Computed values

Task: estimate the LDA result for ScYN2 (P4/nmm).
Answer: bulk modulus 196 GPa

Q: What does SevenNet-l3i5 (machine-learned potential) give for La2Ni3Ge (P-6m2)?
A: The lowest optical phonon at the zone centre (negative if imaginary) is 63.00 cm⁻¹.